First-principles data

At the SOGGA level, MoRuRhPt in Pmmm shows a density of electronic states g(E) within roughly 0.2 eV on either side of the Fermi level of 0.927 states/eV per atom and an average Fermi velocity of 4.034 10⁵ m/s.